First-principles data

KNbCl6 (R-3, no. 148), at 8 GPa
functional: r2SCAN
remark: without LO-TO splitting
highest phonon wavenumber at q = 0 (without LO–TO splitting): 406 cm^-1

RuIn3 (P4_2/mnm, no. 136), +2.4% shear strain between [001] and [110]
functional: PET-MAD-S 1.6 (machine-learned potential)
remark: without LO-TO splitting
highest phonon wavenumber at q = 0 (without LO–TO splitting): 244 cm^-1

ordered Cd0.25Zn0.75Se0.75Te0.25 (P3m1, no. 156)
functional: r2SCAN
remark: without LO-TO splitting
highest phonon wavenumber at q = 0 (without LO–TO splitting): 225 cm^-1

LiLa2AuO2Se2 (P-4m2), +0.8% biaxial strain in the (001) plane
functional: r2SCAN
remark: without LO-TO splitting
highest phonon wavenumber at q = 0 (without LO–TO splitting): 433 cm^-1

Mo3WO12 (Cm), at 2 GPa
functional: PBEsol
remark: without LO-TO splitting
highest phonon wavenumber at q = 0 (without LO–TO splitting): 1021 cm^-1

TaAl (P-6m2, no. 187)
functional: PET-OMAD-S (machine-learned potential)
remark: without LO-TO splitting
highest phonon wavenumber at q = 0 (without LO–TO splitting): 351 cm^-1

LiNbO2 (P63/mmc), +2% biaxial strain in the (10-10) plane, other dimensions held
functional: HSE06
remark: without LO-TO splitting
highest phonon wavenumber at q = 0 (without LO–TO splitting): 713 cm^-1

ScGa4AlAs6 (P3m1, no. 156)
functional: PBEsol
remark: without LO-TO splitting
highest phonon wavenumber at q = 0 (without LO–TO splitting): 362 cm^-1

CsTbS2 (P6_3/mmc, no. 194)
functional: SevenNet-l3i5 (machine-learned potential)
remark: without LO-TO splitting
highest phonon wavenumber at q = 0 (without LO–TO splitting): 250 cm^-1

IrSb (P63/mmc), +1.2% uniaxial strain along [1-100]
functional: r2SCAN
remark: without LO-TO splitting
highest phonon wavenumber at q = 0 (without LO–TO splitting): 182 cm^-1

CuPd2In3 (P4/mmm, no. 123)
functional: PET-MAD-S 1.6 (machine-learned potential)
remark: without LO-TO splitting
highest phonon wavenumber at q = 0 (without LO–TO splitting): 159 cm^-1

B4NAs2Sb (I-42m, no. 121), at 0.5 GPa
functional: PBEsol
remark: without LO-TO splitting
highest phonon wavenumber at q = 0 (without LO–TO splitting): 845 cm^-1